Relaxed structures from a DFT study of Ta substituting for Ti at the coherent interface of C54 TiSi2(001) with O-terminated α-quartz SiO2(0001)

They can include metastable forms and reference structures, such as a clean host or a free molecule. Learned potentials proposed many of the starting structures, and made any amorphous part.

A slab (O36Si53TaTi18), relaxed in r2SCAN with the first 18 atoms held:
108
Lattice="7.1153 4.1324 0 -7.1577 4.1324 0 0 0 37.04" pbc="T T F"
Si -4.676 4.954 15.169
Si 0.068 4.98 15.175
Si 4.831 4.99 15.181
O -5.15 3.595 15.866
O -0.385 3.609 15.864
O 4.371 3.619 15.863
O 2.377 1.972 16.343
O -2.396 1.996 16.363
O -0.05 6.122 16.351
Ti -0.74 3.095 17.642
Ti 4.021 3.1 17.641
Ti 1.616 7.224 17.646
Si -3.191 1.908 17.869
Si 1.578 1.91 17.852
Si -0.834 6.043 17.862
Si -0.539 0.388 18.054
Si -2.941 4.523 18.057
Si 1.821 4.516 18.051
O -0.459 1.628 6.485
O -2.864 5.768 6.49
O 1.908 5.77 6.486
O -0.681 2.889 7.468
O 4.08 2.897 7.475
O 1.686 7.03 7.472
Si -0.055 1.505 8.045
Si -2.457 5.641 8.049
Si 2.308 5.643 8.047
O 1.452 1.466 8.557
O -0.947 5.594 8.556
O 3.814 5.598 8.562
O -0.906 0.633 9.106
O -3.309 4.774 9.112
O 1.452 4.773 9.104
Si -4.786 4.985 9.725
Si -0.024 4.981 9.72
Si 4.735 4.979 9.725
O -5.323 3.572 10.291
O -0.554 3.565 10.284
O 4.197 3.567 10.293
O -2.349 1.848 10.997
O 2.395 1.857 10.996
O 0.001 5.983 10.993
Si -1.418 3.039 11.551
Si 3.328 3.042 11.557
Si 0.926 7.174 11.555
O 0.027 0.053 12.186
O -2.357 4.189 12.173
O 2.397 4.194 12.188
O -0.422 2.546 12.726
O 4.318 2.539 12.733
O 1.922 6.68 12.729
Si 0.103 1.162 13.361
Si -2.299 5.29 13.355
Si 2.457 5.301 13.365
O 1.61 1.321 13.903
O -0.797 5.472 13.904
O 3.959 5.484 13.915
O -3.164 4.828 14.639
O 1.584 4.858 14.649
O -0.771 0.734 14.65
Ti -4.344 5.245 20.008
Ti 0.414 5.243 20.004
Ti 5.173 5.245 20.007
Si -4.336 2.507 20.061
Si 0.426 2.506 20.055
Si -1.962 3.818 20.087
Si 2.795 3.82 20.089
Si -1.977 6.643 20.059
Si 0.395 7.95 20.085
Ti 0.443 1.107 22.202
Si -1.911 2.486 22.196
Si 2.846 2.491 22.204
Si -4.375 3.848 22.181
Si 0.394 3.848 22.175
Si 5.144 3.857 22.177
Ti -1.968 5.243 22.204
Ti 2.792 5.242 22.208
Si 0.45 6.62 22.198
Si -0.799 1.757 24.314
Ti -3.144 3.185 24.322
Ti 1.609 3.167 24.329
Si -5.489 4.56 24.342
Si -0.731 4.571 24.312
Si 4.021 4.567 24.33
Si -3.198 5.908 24.341
Si 1.564 5.924 24.349
Ti -0.789 7.297 24.312
Si -0.644 0.397 26.427
Ti -0.81 3.178 26.428
Si -0.808 5.899 26.448
Si 3.892 5.942 26.437
Si 1.623 1.782 26.49
Ti 4.001 3.167 26.477
Si -3.147 4.567 26.514
Si 1.63 4.558 26.47
Ti 1.604 7.312 26.54
Ta -1.914 1.16 28.488
Si 0.378 2.518 28.467
Si -1.946 4.03 28.594
Si 2.813 3.977 28.604
Ti 0.441 5.222 28.628
Si -1.797 6.638 28.586
Ti -4.367 5.294 28.707
Si 2.797 6.498 28.724
Si 0.359 7.955 28.78
Si -2.749 2.828 30.438
Si 1.574 3.138 30.39
Ti -0.278 1.415 30.555

A slab (O36Si53TaTi18, net moment 0.8 μB), relaxed in r2SCAN with the first 18 atoms held:
108
Lattice="7.1153 4.1324 0 -7.1577 4.1324 0 0 0 37.04" pbc="T T F"
Si -4.676 4.954 15.169
Si 0.068 4.98 15.175
Si 4.831 4.99 15.181
O -5.15 3.595 15.866
O -0.385 3.609 15.864
O 4.371 3.619 15.863
O 2.377 1.972 16.343
O -2.396 1.996 16.363
O -0.05 6.122 16.351
Ti -0.74 3.095 17.642
Ti 4.021 3.1 17.641
Ti 1.616 7.224 17.646
Si -3.191 1.908 17.869
Si 1.578 1.91 17.852
Si -0.834 6.043 17.862
Si -0.539 0.388 18.054
Si -2.941 4.523 18.057
Si 1.821 4.516 18.051
O -0.459 1.627 6.484
O -2.864 5.768 6.489
O 1.908 5.769 6.484
O -0.681 2.888 7.467
O 4.079 2.896 7.475
O 1.686 7.028 7.47
Si -0.055 1.503 8.043
Si -2.457 5.641 8.048
Si 2.308 5.641 8.045
O 1.452 1.464 8.555
O -0.947 5.593 8.555
O 3.814 5.597 8.561
O -0.906 0.632 9.104
O -3.309 4.773 9.11
O 1.453 4.772 9.103
Si -4.786 4.984 9.723
Si -0.024 4.98 9.719
Si 4.735 4.978 9.724
O -5.323 3.572 10.291
O -0.554 3.564 10.283
O 4.198 3.567 10.292
O -2.348 1.848 10.996
O 2.395 1.857 10.994
O 0.001 5.983 10.991
Si -1.418 3.038 11.55
Si 3.329 3.041 11.556
Si 0.927 7.173 11.554
O 0.027 0.052 12.186
O -2.356 4.188 12.172
O 2.397 4.193 12.188
O -0.422 2.545 12.724
O 4.318 2.538 12.731
O 1.923 6.678 12.727
Si 0.103 1.162 13.361
Si -2.298 5.289 13.354
Si 2.457 5.3 13.364
O 1.61 1.321 13.903
O -0.797 5.472 13.904
O 3.959 5.484 13.914
O -0.771 0.734 14.65
O -3.164 4.827 14.638
O 1.583 4.858 14.648
Ti -4.344 5.245 20.007
Ti 0.413 5.242 20.004
Ti 5.173 5.244 20.007
Si -4.335 2.507 20.062
Si 0.426 2.505 20.055
Si -1.963 3.817 20.087
Si 2.794 3.82 20.089
Si -1.978 6.642 20.059
Si 0.395 7.951 20.086
Ti 0.443 1.106 22.204
Si -1.913 2.485 22.199
Si 2.848 2.49 22.203
Si -4.375 3.849 22.183
Si 0.394 3.849 22.172
Si 5.142 3.856 22.177
Ti -1.968 5.242 22.204
Ti 2.792 5.243 22.209
Si 0.448 6.619 22.198
Si -0.797 1.756 24.322
Ti -3.145 3.184 24.323
Ti 1.608 3.159 24.321
Si -0.731 4.567 24.302
Si 4.027 4.575 24.333
Si -3.206 5.901 24.342
Si 1.566 5.928 24.348
Ti -0.792 7.301 24.31
Si -5.493 4.555 24.351
Si -0.679 0.408 26.446
Ti -0.794 3.197 26.422
Si 1.685 4.543 26.435
Si -0.837 5.906 26.422
Si 1.631 1.781 26.495
Ti 4.008 3.168 26.471
Si -3.138 4.557 26.531
Si 3.932 5.943 26.463
Ti 1.601 7.299 26.556
Ti -1.909 1.146 28.522
Si 0.343 2.474 28.454
Ta 0.45 5.21 28.537
Si 2.829 3.936 28.584
Si -1.932 4.034 28.636
Si -1.803 6.612 28.594
Ti -4.374 5.274 28.717
Si 2.793 6.463 28.738
Si 0.365 7.929 28.817
Si -2.787 2.829 30.435
Si 1.48 3.232 30.353
Ti -0.321 1.419 30.559
